* bare Si0.5Ge0.5(100), with buckled dimers (p(2×2)), recoil ejection of Ge from the surface, kick 25° from the outward normal at a random open azimuth to the Ge atom, which has 2 Ge-Ge and 1 Ge-Si bonds to the surface and is outermost, 1.22 nm² cell at 0 K, one trajectory after a recoil of 6.7 eV: r2SCAN molecular dynamics sphere-integrated magnetic moment on the Ge after 13.9 fs 0.00 μB, sphere-integrated magnetic moment on the Ge after 28.49 fs 0.00 μB, sphere-integrated magnetic moment on the Ge after 49.69 fs 0.38 μB, sphere-integrated magnetic moment on the Ge after 76.74 fs 0.59 μB, sphere-integrated magnetic moment on the Ge after 108.53 fs 0.67 μB, sphere-integrated magnetic moment on the Ge after 160.21 fs 0.72 μB